1. interstitial hydrogen near the interface between amorphous Hf₀.₅Zr₀.₅O₂ and the underlying amorphous SiO₂, amorphous Hf₀.₅Zr₀.₅O₂ layer, 4.5 Å away from interface 1, bonded to 1 oxygen when the charge is +2, and to 1 hafnium and 1 zirconium when it is -2: HISS (remark: one site in one model; its depth differs with its charge; the same calculation in HSE06 missed its lab check) transition level above valence band of amorphous Hf0.5Zr0.5O2 (+1/-1) 4.56 eV